{"formula": "YCuW2O8", "sg": "P-1", "xc": "DSH", "theoretical lowest direct band-gap energy E_dir [eV]": 3.512}
{"formula": "ordered Mg0.25Zn0.75S0.5Se0.5", "sg": "R3m", "case": "+1% [0001] uniaxial strain", "xc": "M06-HF", "theoretical lowest direct band-gap energy E_dir [eV]": 7.672}
{"formula": "Ga5AlP4Sb2", "sg": "Pmm2", "case": "-1.5% equibiaxial strain in (001)", "xc": "DFT (LDA)", "theoretical lowest direct band-gap energy E_dir [eV]": 0.274}
{"formula": "YSc3In2N6", "sg": "P3m1", "case": "+4.5% biaxial strain in (10-10), no Poisson relaxation", "xc": "HISS", "theoretical lowest direct band-gap energy E_dir [eV]": 2.472, "E_strain [meV atom⁻¹]": 71.57, "⟨σ∥⟩ (tension positive) [GPa]": 19.04}
{"formula": "stannite Cu2ZnSiTe4", "sg": "I-42m", "case": "at a pressure of 6 GPa", "observed": "Cu2ZnSiTe4 (tetragonal, I-42m) at ambient pressure: band gap 1.47 eV", "xc": "GW (G0W0 from HSE06)", "theoretical lowest direct band-gap energy E_dir [eV]": 1.440}
{"formula": "Ni2In-type CaH2", "case": "input structure in space group P63/mmc", "xc": "DFT-r2SCAN", "theoretical lowest direct band-gap energy E_dir [eV]": 2.825}
{"formula": "InAlN2", "sg": "R-3m", "case": "at 5 GPa", "observed": "Al0.5In0.5N (alloy, wurtzite, P63mc): optical gap 2.56 eV (film, sputtered on sapphire, degenerate n-type 10^20-10^21 cm-3, Burstein-Moss shifted)", "xc": "r2SCAN-L", "theoretical lowest direct band-gap energy E_dir [eV]": 2.758}
{"formula": "Ba2Nb2O7", "sg": "C2/m", "case": "at a pressure of 4 GPa", "xc": "BEEF-vdW", "remark": "doubtful: it relaxed to a cell whose proportions differ from the given one's by over 8%", "theoretical lowest direct band-gap energy E_dir [eV]": 4.338}
{"formula": "NaTlFe2O4", "sg": "C2", "xc": "PBE0", "theoretical lowest direct band-gap energy E_dir [eV]": 4.041, "highest spin moment of any atom [μB]": 3.872}
{"formula": "Be2Zn5S4Se3", "sg": "R3m", "xc": "DFT-HSE06", "theoretical lowest direct band-gap energy E_dir [eV]": 2.878}
{"formula": "sulvanite-type Cu3VTe4", "xc": "DD-RSH-CAM", "remark": "doubtful: the step to a band edge, which was taken from another method's bands, may not hold here", "theoretical lowest direct band-gap energy E_dir [eV]": 1.527}
{"formula": "RaSnO3", "sg": "Pm-3m", "xc": "DD-r2SCANH", "theoretical lowest direct band-gap energy E_dir [eV]": 3.144}
{"formula": "Ag2TlPBr6", "sg": "R-3", "xc": "DFT-r2SCAN", "theoretical lowest direct band-gap energy E_dir [eV]": 2.215}
{"formula": "Tl3In2Cl2Br3", "sg": "Cm", "case": "-2.4% biaxial strain in the (001) plane", "xc": "DFT (LDA)", "theoretical lowest direct band-gap energy E_dir [eV]": 1.096}
{"formula": "ordered Mg0.6Zn0.4Se", "sg": "R-3m", "xc": "DD-r2SCANH", "theoretical lowest direct band-gap energy E_dir [eV]": 2.321}
{"formula": "AlTe", "sg": "R3m", "case": "at a pressure of 2 GPa", "xc": "DFT (LDA)", "theoretical lowest direct band-gap energy E_dir [eV]": 1.534}